Al3Zr [No. 139], vacancy-C pair (V(Al)–C(i)), vacancy on the 4d Al site, in a hole beside the vacant site, D023 structure | RPBE + defect scattering theory (remark: not checked against measurements) | Δρ_0,avg/c in the dilute limit: 26.5 μΩ cm per at.%
WSi2 [I4/mmm], interstitial B next to a vacancy of W, in a hole beside the vacant site | RPBE + defect scattering theory (remark: not checked against measurements; only the initial slope, as a whole at.% may add far less) | Δρ_0,avg/c in the dilute limit: 334 μΩ cm per at.%
SiY [No. 63], vacancy-O pair (V(Si)–O(i)) | RPBE + defect scattering theory (remark: not checked against measurements) | Δρ_0,avg/c in the dilute limit: 81.6 μΩ cm per at.%
NbSi2 [No. 180], vacancy-C pair (V(Nb)–C(i)), in a hole beside the vacant site | RPBE + defect scattering theory (remark: not checked against measurements) | Δρ_0,avg/c in the dilute limit: 83.1 μΩ cm per at.%